Simulation summary

Task: estimate the ωB97X-D3(BJ) result for gaseous quintet RuH2(NH2)2(PF3)3 (remark: a species has a lower, rearranged form; a species is a high-lying quintet, not what would really form).
Answer: permanent dipole moment 2.82 D

Task: estimate the ωB97X-D3(BJ) result for gaseous RhH(CH2CHCH2)(SiCl3)(CO)2 (remark: a species has a lower, rearranged form).
Answer: permanent dipole moment 5.57 D

Q: What does ωB97M-V without VV10//ωB97X-D3(BJ) give for gaseous BMe2(CH2SiMe3) (name: dimethyl(trimethylsilylmethyl)borane)?
A: The total dipole moment is 0.37 D.

Q: What does ωB97X-D3(BJ) give for gaseous Ti(N(CH3)2)(CH3)Cp2?
A: The permanent dipole moment is 1.05 D.